DFT results

transition-state theory on HSE06-D3(BJ)//r2SCAN+rVV10 gives the reaction F* + MoCl5 → Cl* + MoFCl4 on amorphous Al<sub>2</sub>O<sub>3</sub> with 7.2 × 10¹⁴ F atoms/cm² (A = 1.11 nm², P = 10 Pa) (remark: r2SCAN+rVV10 missed its lab check on sticking probabilities; includes a rearrangement of the surface; one patch of a glass that a learned potential made; other bonds change too; the adsorbed molecule has a nearly broken bond; the slab has a lower form; with estimated vibrations) a Arrhenius activation energy of the reaction from the adsorbed state (250 °C) of 0.26 eV, a log10 of the rate constant of the reaction from the adsorbed state in s⁻¹ (250 °C) of 9.5 and a log10 of the forward rate per site in s⁻¹, ignoring the reverse reaction (250 °C) of 4.1.
transition-state theory on rev-vdW-DF2//r2SCAN+rVV10 predicts that the reaction Ru(acac)2(CO)2 → C12H13O6Ru* + H* (by C-H scission, with the H going to the surface's N; Ru(acac)2(CO)2 = bis(acetylacetonato)dicarbonylruthenium) at a full inhibitor layer of bis(dimethylamino)dimethylsilane (bound by SiMe2(NMe2)2 → SiC4H12N* + C2H6N*; 1.1 per nm²), less one molecule per cell, on TiN (100), bare (A = 1.78 nm², P = 10 Pa) (remark: not checked against measurements; with estimated vibrations) has a Arrhenius activation energy of the reaction from the adsorbed state (250 °C) of 1.12 eV, a log10 of the rate constant of the reaction from the adsorbed state in s⁻¹ (250 °C) of 2.3, a log10 of the reverse rate constant in s⁻¹ (250 °C) of 12.5 and a log10 of the forward rate per site in s⁻¹, ignoring the reverse reaction (250 °C) of 2.3.
transition-state theory on rev-vdW-DF2//r2SCAN+rVV10 gives the reaction Ru(tmm)(CO)3 → C7H5O3Ru* + H* (by C-H scission; Ru(tmm)(CO)3 = tricarbonyl(trimethylenemethane)ruthenium) at a full inhibitor layer of (dimethylamino)trimethylsilane (bound by SiMe3(NMe2) → SiC5H14N* + ½ H2; 2.0 per nm²), less one molecule per cell, on bare Rh(111) (0.99 nm² cell, gas at 10 Pa) (remark: not checked against measurements; crowded by its periodic images; its electronic state is in doubt; r2SCAN+rVV10's magnetism here may be an artefact; with estimated vibrations) a Arrhenius activation energy of the reaction from the adsorbed state (250 °C) of 0.45 eV and a log10 of the rate constant of the reaction from the adsorbed state in s⁻¹ (250 °C) of 8.7.
transition-state theory on optB88-vdW//r2SCAN+rVV10 predicts that the reaction Ru(tmm)(CO)3 → C7H5O3Ru* + H* (by C-H scission; Ru(tmm)(CO)3 = tricarbonyl(trimethylenemethane)ruthenium) at a full inhibitor layer of benzenethiol (bound by PhSH → C6H5S* + ½ H2; 1.9 per nm²) on bare (0001) face of ruthenium (A = 1.57 nm², P = 10 Pa) (remark: not checked against measurements; the inhibitors move aside, over an unknown barrier; the top may be a constrained point on the way into the layer; with estimated vibrations) has a Arrhenius activation energy of the reaction from the adsorbed state (250 °C) of 1.17 eV, a log10 of the rate constant of the reaction from the adsorbed state in s⁻¹ (250 °C) of 1.2, a log10 of the reverse rate constant in s⁻¹ (250 °C) of 4.7 and a log10 of the reaction probability per collision (250 °C) of -10.9.
transition-state theory on rev-vdW-DF2//r2SCAN+rVV10 gives the reaction C2H3O2* + H2 → AcOH + H* at a full inhibitor layer of acetic acid (bound by AcOH + OH* → C2H3O2* + H2O; 4.1 per nm²) on amorphous MoO<sub>3</sub> with 4.1 × 10¹⁴ OH/cm² (model of Mo native oxide) (A = 1.46 nm², P = 10 Pa) (remark: r2SCAN+rVV10 missed its lab check on layers' densities and losses; an upper limit; from a constrained structure, not a true saddle; one patch of a glass that a learned potential made; the reference surface relaxed to a lower form; with estimated vibrations) a Arrhenius activation energy of the reaction from the adsorbed state (250 °C) of 1.49 eV, a log10 of the rate constant of the reaction from the adsorbed state in s⁻¹ (250 °C) of -2.7 and a log10 of the reaction probability per collision (250 °C) of -15.6.
transition-state theory on optB88-vdW//r2SCAN+rVV10 predicts that the reaction O-H* + MoCl5 → O-MoCl4* + HCl at a full inhibitor layer of benzoic acid (bound by PhCOOH + OH* → C7H5O2* + H2O; 3.4 per nm²), less one molecule per cell, on amorphous SiO<sub>2</sub> with 4.1×10¹⁴ OH/cm² (A = 1.45 nm², P = 10 Pa) (remark: not checked against measurements; one patch of a glass that a learned potential made; the slab has a lower form; with estimated vibrations) has a Arrhenius activation energy of the reaction from the adsorbed state (400 °C) of 1.77 eV, a log10 of the rate constant of the reaction from the adsorbed state in s⁻¹ (400 °C) of 0.0, a log10 of the reverse rate constant in s⁻¹ (400 °C) of 8.2 and a log10 of the reaction probability per collision (400 °C) of -7.5.
transition-state theory on rev-vdW-DF2//r2SCAN+rVV10 predicts that the reaction SiH(NMe2)3 → Si(NMe2)3* + H* (SiH(NMe2)3 = tris(dimethylamino)silane) at a full inhibitor layer of aniline (bound by aniline → C6H6N* + ½ H2; 2.7 per nm²) on bare (110) face of tungsten (A = 1.48 nm², P = 10 Pa) (remark: not checked against measurements; with estimated vibrations) has a Arrhenius activation energy of the reaction from the adsorbed state (250 °C) of 1.63 eV, a log10 of the rate constant of the reaction from the adsorbed state in s⁻¹ (250 °C) of -5.4, a log10 of the reverse rate constant in s⁻¹ (250 °C) of -4.2 and a log10 of the reaction probability per collision (250 °C) of -17.8.
transition-state theory on HSE06-D3(BJ)//r2SCAN+rVV10 predicts that the reaction Si-H* + Ru(tmm)(CO)3 → Si-Ru(CO)3(tmm·H)* (Ru(tmm)(CO)3 = tricarbonyl(trimethylenemethane)ruthenium) on H/Si(110) (1 H on each first-layer Si) (A = 1.25 nm², P = 10 Pa) (remark: r2SCAN+rVV10 missed its lab check on sticking probabilities; from a constrained structure, not a true saddle; with estimated vibrations) has a Arrhenius activation energy of the reaction from the adsorbed state (250 °C) of 1.58 eV, a log10 of the rate constant of the reaction from the adsorbed state in s⁻¹ (250 °C) of -2.1, a log10 of the reverse rate constant in s⁻¹ (250 °C) of 2.2 and a log10 of the forward rate per site in s⁻¹, ignoring the reverse reaction (250 °C) of -11.4.
transition-state theory on optB88-vdW//r2SCAN+rVV10 gives the reaction [C6H6N]* + Hf(NMe2)4 → NMe2* + [C6H6N]Hf(NMe2)3 (Hf(NMe2)4 = tetrakis(dimethylamido)hafnium) at a full inhibitor layer of aniline (bound by aniline + OH* → C6H6N* + H2O; 4.6 per nm²) on hydroxylated monoclinic HfO2(-111), with 2.3 terminal OH and 2.3 bridging OH per nm² (1.31 nm² cell, gas at 10 Pa) (remark: not checked against measurements; from a constrained structure, not a true saddle; with estimated vibrations) a Arrhenius activation energy of the reaction from the adsorbed state (250 °C) of 7.94 eV, a log10 of the rate constant of the reaction from the adsorbed state in s⁻¹ (250 °C) of -70.0 and a log10 of the reaction probability per collision (250 °C) of -81.9.
transition-state theory on optB88-vdW//r2SCAN+rVV10 predicts that the reaction N-H* + Mn(iPr-amd)2 → N-Mn(iPr-amd)* + HiPr-amd (Mn(iPr-amd)2 = bis(N,N'-diisopropylacetamidinato)manganese) on amorphous Si<sub>3</sub>N<sub>4</sub> with surface densities of 4.3 NH<sub>2</sub> and 4.3 NH per nm² (A = 2.33 nm², P = 10 Pa) (remark: r2SCAN+rVV10 missed its lab check on sticking probabilities; a higher saddle may lie on the way; its edge-sharing tetrahedra may be unusually reactive; one patch of a glass that a learned potential made; the adsorbed molecule has a nearly broken bond; the slab has a lower form) has a Arrhenius activation energy of the reaction from the adsorbed state (250 °C) of 0.07 eV and a log10 of the rate constant of the reaction from the adsorbed state in s⁻¹ (250 °C) of 12.2.
transition-state theory on r2SCAN+rVV10 predicts that the reaction O-H* + MoCl5 → O-MoCl4* + HCl at a full inhibitor layer of ethanol (bound by EtOH + OH* → C2H5O* + H2O; 3.4 per nm²) on W native oxide, modeled as a-WO<sub>3</sub> with 4.1 OH/nm² (A = 1.46 nm², P = 10 Pa) (remark: not checked against measurements; a surface atom is drawn up, over an unknown barrier; from a constrained structure, not a true saddle; one patch of a glass that a learned potential made; the products lie above the transition state; with estimated vibrations) has a Arrhenius activation energy of the reaction from the adsorbed state (400 °C) of 0.61 eV, a log10 of the prefactor of the reaction from the adsorbed state in s⁻¹ (400 °C) of 13.2, a log10 of the rate constant of the reaction from the adsorbed state in s⁻¹ (400 °C) of 8.6 and a log10 of the reaction probability per collision (400 °C) of -2.1.
transition-state theory on r2SCAN+rVV10 predicts that the reaction Ru(EtCp)2 → C14H17Ru* + H* (by C-H scission; Ru(EtCp)2 = bis(ethylcyclopentadienyl)ruthenium) at a full inhibitor layer of butanethiol (bound by BuSH → C4H9S* + ½ H2; 5.9 per nm²) on bare Cu(100) (1.01 nm² cell, gas at 10 Pa) (remark: not checked against measurements; a surface atom is drawn up, over an unknown barrier; crowded by its periodic images; from a constrained structure, not a true saddle; its electronic state is in doubt; with estimated vibrations) has a Arrhenius activation energy of the reaction from the adsorbed state (250 °C) of 4.57 eV, a log10 of the prefactor of the reaction from the adsorbed state in s⁻¹ (250 °C) of 13.7 and a log10 of the rate constant of the reaction from the adsorbed state in s⁻¹ (250 °C) of -30.4.
transition-state theory on rev-vdW-DF2//r2SCAN+rVV10 predicts that the reaction Ta(NtBu)(NMe2)3 → C10H26N4Ta* + H* (by C-H scission; Ta(NtBu)(NMe2)3 = (tert-butylimido)tris(dimethylamido)tantalum) at a full inhibitor layer of butanethiol (bound by BuSH → C4H9S* + ½ H2; 5.9 per nm²) on bare (110) face of molybdenum (A = 1.54 nm², P = 10 Pa) (remark: not checked against measurements; from a constrained structure, not a true saddle; the inhibitors move aside, over an unknown barrier; with estimated vibrations) has a Arrhenius activation energy of the reaction from the adsorbed state (250 °C) of 6.60 eV, a log10 of the rate constant of the reaction from the adsorbed state in s⁻¹ (250 °C) of -53.9 and a log10 of the reaction probability per collision (250 °C) of -69.5.
transition-state theory on rev-vdW-DF2//r2SCAN+rVV10 gives the reaction MoO2Cl2 → MoO2Cl* + Cl* at a full inhibitor layer of butylphosphonic acid (bound by BuPO3H2 → PC4H10O3* + ½ H2; 4.8 per nm²), less one molecule per cell, on bare Pt(111) (1.67 nm² cell, gas at 10 Pa) (remark: not checked against measurements; an unconfirmed saddle; the reference layer relaxed to a lower form; with estimated vibrations) a Arrhenius activation energy of the reaction from the adsorbed state (400 °C) of 0.81 eV, a log10 of the rate constant of the reaction from the adsorbed state in s⁻¹ (400 °C) of 7.2, a log10 of the reverse rate constant in s⁻¹ (400 °C) of 10.1 and a log10 of the forward rate per site in s⁻¹, ignoring the reverse reaction (400 °C) of 3.9.
transition-state theory on r2SCAN+rVV10 predicts that the reaction [C4H9S]* + Hf(NMe2)4 → NMe2* + [C4H9S]Hf(NMe2)3 (Hf(NMe2)4 = tetrakis(dimethylamido)hafnium) at a full inhibitor layer of butanethiol (bound by BuSH → C4H9S* + ½ H2; 6.5 per nm²), less one molecule per cell, on bare NiAl(110) (0.92 nm² cell, gas at 10 Pa) (remark: not checked against measurements; a lower path may exist; a surface atom is drawn up, over an unknown barrier; an inhibitor lifts off the surface, over an unknown barrier; from a constrained structure, not a true saddle; the reference layer relaxed to a lower form; with estimated vibrations) has a Arrhenius activation energy of the reaction from the adsorbed state (250 °C) of 3.58 eV, a log10 of the prefactor of the reaction from the adsorbed state in s⁻¹ (250 °C) of 8.5, a log10 of the rate constant of the reaction from the adsorbed state in s⁻¹ (250 °C) of -25.9 and a log10 of the reaction probability per collision (250 °C) of -37.9.
transition-state theory on rev-vdW-DF2//r2SCAN+rVV10 gives the reaction [C2H3O2]* + HfCl4 → Cl* + [C2H3O2]HfCl3* at a full inhibitor layer of acetic acid (bound by AcOH + OH* → C2H3O2* + H2O; 4.5 per nm²), less one molecule per cell, on monoclinic ZrO<sub>2</sub>(-111), hydroxylated (4.5 bridging OH per nm²) (A = 1.33 nm², P = 10 Pa) (remark: not checked against measurements; a higher saddle may lie on the way; an unconfirmed saddle; with estimated vibrations) a Arrhenius activation energy of the reaction from the adsorbed state (250 °C) of 0.31 eV, a log10 of the rate constant of the reaction from the adsorbed state in s⁻¹ (250 °C) of 10.1 and a log10 of the forward rate per site in s⁻¹, ignoring the reverse reaction (250 °C) of 4.1.